First-principles data

- trigonal InN₃Sc₂ [P3̄m1]: GGA-PBE Voigt–Reuss–Hill shear modulus 114.4 GPa, VRH Young's modulus 284.9 GPa, C11 374.4 GPa, C12 103.4 GPa, C13 88.54 GPa
- trigonal Hg₃SSeTe [P3m1]: PET-OMat-S (machine-learned potential) Voigt–Reuss–Hill shear modulus 13.82 GPa, VRH Young's modulus 37.10 GPa, C11 57.10 GPa, C12 31.98 GPa, C13 26.12 GPa, C33 69.32 GPa